Simulation summary

Compound	Symmetry	Case	Method	Remark	Result
rhombohedral ZnCuSTe	#160	-	r²SCAN	-	volume 22.1 Å³/atom
rhombohedral Mg-Au-Pb-Sn compound MgAu₂PbSn₂	#160	point defect Bi_Pb, 1 out of 4	PET-OMat-S (machine-learned potential)	-	substitution energy 0.15 eV
Ca3LaSn2	P-3m1	-	GGA-PBE	-	E_f -0.61 eV per atom
CsCl-type RuSi	Pm-3m	(110) surface, 12.5 Å film	SCAN	doubtful: it includes the strain energy of another functional's geometry	specific surface energy 1.95 J/m^2
(11-20)-oriented trigonal rubidium platinum palladium carbide Rb₄PtPdC₄ surface	#164	5.3 Å thick	revPBE	-	ionization potential 0.76 eV
orthorhombic B₃SbAs₂	#44	-	r²SCAN	-	volume 15.1 Å³/atom
cubic Ge₅C₃	#215	-	PET-OMat-S (machine-learned potential)	-	isotropic shear modulus μ (Hill approximation) 89.00 GPa; modulus of elasticity (Hill average) 215.8 GPa; elastic stiffness coefficient c11 215.0 GPa; elastic stiffness coefficient c12 80.24 GPa; elastic stiffness coefficient c44 107.2 GPa; Γ-point frequency of the computational cell's topmost phonon branch 596.1 cm⁻¹
rhombohedral gallium scandium aluminum oxide GaSc₂AlO₆	#146	-	GGA-PBE	-	E_f -2.93 eV per atom
ZrSnSe4	Imma	-	PET-MAD-S 1.6 (machine-learned potential)	-	volume 27.0 Å³/atom
CoNi2Si6	Immm	(100) surface, 3.8 Å film	vdW-DF-C09	doubtful	electronic DOS in a window of about ±0.2 eV centered on the Fermi energy 0.328 states/eV per atom
(11-20)-oriented ferroelectric lithium tantalate surface	-	10.3 Å thick	GGA-PBEsol	-	ionization potential 6.80 eV
monoclinic SnSi₂O₆	#5	-	GGA-PBE	-	volume 14.9 Å³/atom